DFT results

Te<sub>2</sub>I<sub>2</sub>Br<sub>2</sub> (#1) by r2SCAN+rVV10 -> effective mass of holes at an angle of 32° to [1−11] 0.50 m0, effective mass of holes at an angle of 15° to [10−1] 2.0 m0, hole effective mass at 18° from the b axis 5.7 m0
Mg<sub>5</sub>VCl<sub>12</sub> (#12) by r2SCAN+U+rVV10 -> b-axis hole effective mass 12 m0, hole effective mass along the a axis 32 m0
BaVS<sub>3</sub> (#9) by r2SCAN meta-GGA -> hole eff. mass (12° from c) 2.8 m0, b-axis hole effective mass 5.4 m0, valence-band hole effective mass at an angle of 12° to the reciprocal axis a* 9.7 m0
V2IBr5 (P1) by r2SCAN+U+rVV10 -> hole effective mass at 8° from the b axis 3.7 m0, valence-band hole effective mass at an angle of 11° to the reciprocal axis a* 4.6 m0, hole effective mass at 13° from the normal to the ab plane 6.5 m0
Cs<sub>3</sub>HS<sub>2</sub>O<sub>8</sub> (#12) by r2SCAN meta-GGA -> effective mass of holes at an angle of 15° to [10−1] 11 m0, b-axis hole effective mass 21 m0, effective mass of holes in the [101] direction 22 m0
Na<sub>3</sub>Er<sub>3</sub>TeS<sub>8</sub> (#166) by r2SCAN meta-GGA -> effective hole mass parallel to the ab plane 0.76 m0, hole effective mass along [001] 4.4 m0
Ag2CdSiS4 (I-42m) by r2SCAN meta-GGA -> effective hole mass parallel to the ab plane 0.78 m0
UNp<sub>2</sub>O<sub>6</sub> (#71) by r2SCAN meta-GGA -> b-axis hole effective mass 6.1 m0, hole effective mass along the a axis 12 m0, hole effective mass along [001] 28 m0